Y5Ga2Bi2 (space group Cmce) by DFT-r2SCAN → cell volume per atom 27.6 Å^3/atom
Ce₅GeSb₃ (space group P6₃/mcm, #193) by DFT-r2SCAN → cell volume per atom 29.5 Å^3/atom
SrAg2In2 (space group Pnma), (111) surface by DFT-r2SCAN → work function 3.46 eV
Ti₃Pd₇ (space group P4/mmm, #123), (001) face by DFT-r2SCAN → work function 4.66 eV
PdV2O6 (space group C2/c), neutral O vacancy by r2SCANh → vacancy-induced change in total magnetic moment 0.00 μ_B
YSc₅Pd₆ (space group P4/mmm, #123), (216) face by DFT-r2SCAN → E_surf 1.38 J/m²
SbAsSe₃ (space group P2₁/c, #14) by r2SCAN+rVV10 → cell volume per atom 27.5 Å^3/atom
Sr₃Cu₂Ge₃ (space group Pnma, #62) by DFT-r2SCAN → cell volume per atom 24.5 Å^3/atom
Ba₂IrO₅ (space group Pnma, #62) by DFT-HSE06 → calculated minimum vertical gap between the valence and conduction bands 2.08 eV
Cu2ZnSiSe2S2 (space group Pc) by DFT-r2SCAN → mass density 4.71 g/cm³, formation energy ΔEcp relative to the most competing phases -1 meV/atom, crystal binding energy relative to isolated atoms 3.70 eV per atom
SrZnO₂ (space group Pnma, #62), (011) face by DFT-r2SCAN → E_surf 1.21 J/m²
InGaSe₃ (space group P6₁, #169) by an optimally tuned hybrid with spin-orbit coupling → calculated energy gap 2.57 eV
CaGdO2 (space group R-3m), (10-17) surface by r2SCAN+rVV10 → E_surf 1.03 J/m²
Ni7SnTa16O48 (space group P-1) by r2SCAN+U (remark: the magnetic order is undecided) → largest atom-resolved magnetic moment 1.72 μ_B, saturation magnetic polarisation Js 0.03 T, E(lowest non-FM order) − E(FM) -3 meV per magnetic atom
3C-GaP by a search for surface states (r2SCAN) → calculated intrusion of empty surface bands into the bulk gap 0.53 eV, calculated band gap narrowing due to occupied surface states 0.00 eV, calculated portion of the bandgap spanned by surface states 0.53 eV
Mg2SnGeP4 (space group I-4) by r2SCAN+rVV10 → m*_DOS,e 1.37 m₀, m*_DOS,h 0.72 m₀, smallest splitting between the lowest and next conduction bands near the conduction band minimum 0.08 eV, electron effective mass in the lightest direction 0.45 m₀, m*e along the heaviest axis 0.62 m₀, absolute CBM offset between spin channels 0.00 eV